Sb2Te2I (space group I4/mmm) | r2SCAN | root-mean-square Fermi velocity: 12.18 10⁵ m/s | plasma frequency along a: 6.81 eV | plasma frequency along b: 6.81 eV | plasma frequency along c: 0.81 eV | difference between the highest and the lowest plasma frequency in r2SCAN: 6.00 eV
NaMn2Te3 (space group P-3m1), double counting: fixed, bands: r2scan, kelvin: 600, wavelength: 5000 | r2SCAN+DMFT at 600 K with no U on the anions and a fixed double counting | paramagnet's gap in DMFT's optics: 0.0 eV | reflectance at 5000 nm by DMFT: 72 % | absorption coefficient at 5000 nm by DMFT: 16.0 per μm | weight of the conductivity under 0.5 eV by DMFT, as a share of the bands': 84 % | solar absorptance of a flat surface by DMFT: 60 % | daylight transmittance of a metal's 10 nm film by DMFT: 43 %
B2OS2 (space group P63/mmc) | rev-vdW-DF2 | volume: 12.9 Å³ per atom
Zr8S13Cl (space group R3) | r2SCAN | magnetic moment: 0.00 μB per atom
Mg2Ni3O5 (space group P21/m) | r2SCAN+U | volume: 9.2 Å³ per atom
ZrWRe2N6 (space group C2) | HSE06 | computed band gap: 0.46 eV
MnTe2O5 (space group Pbcn) | r2SCAN+U | largest atomic moment: 4.25 μB | magnetisation: 0.00 T | lead of parallel spins over the best other order: -2 meV per magnetic atom
HoYRu2B4 (space group Pmc21) | anisotropic Eliashberg theory in r2SCAN | superconducting temperature by anisotropic Eliashberg theory in r2SCAN: 21.3 K
CsTl4Al5Ge5O20 (space group P-4) | HSE06 | formation energy: -2.10 eV per atom
Li2PtSi3 (space group P63/mmc), (10-11) surface | r2SCAN | work function: 4.25 eV
CaAu (space group Pm-3m) | r2SCAN | width of the hyperbolic range of photon energy: 0.00 eV | chroma C*: 21 | lightness L*: 70 | redness a*: 20 | yellowness b*: -8 | least plasma energy over polarisations: 6.99 eV
Mn3As (space group Cmcm), double counting: fixed, bands: r2scan, kelvin: 600 | r2SCAN+DMFT at 600 K with a fixed double counting, paramagnetic, with an assumed rate for phonons | resistivity at 600 K by DMFT: 232 μΩ cm | paramagnet's Seebeck coefficient at 600 K by DMFT: -8 μV/K
Rb4ThSe8 (space group I-4) | HSE06 | computed band gap: 2.37 eV
PbThTeO6 (space group P212121) | r2SCAN | bulk modulus: 121 GPa
Pb4La4Ti7O24 (space group P-43m) | r2SCANh | formation energy: -3.03 eV per atom
HgZnGa4O8 (space group F-43m) | HSE06 | computed band gap: 2.88 eV